When migration of the B interstitial in beta-Si3N4 in P63/m (path: the lowest for long-range travel along one line, charge -1) is calculated with DFT (r2SCAN) (remark: a rival form or path lies close; not checked against measurements), the lowest principal value of the saddle's elastic dipole less the ground state's orientation average (positive if it expands the crystal) is -21.1 eV, the middle principal value of the saddle's elastic dipole less the ground state's orientation average (positive if it expands the crystal) is 12.3 eV and the highest principal value of the saddle's elastic dipole less the ground state's orientation average (positive if it expands the crystal) is 27.6 eV.

We ran DFT (r2SCAN) on Sb on Se's site in zinc-blende ZnSe in F-43m (remark: the spin is unsure) and found that its unpaired electrons (charge 0) is 1 and its unpaired electrons (charge -1) is 0.0.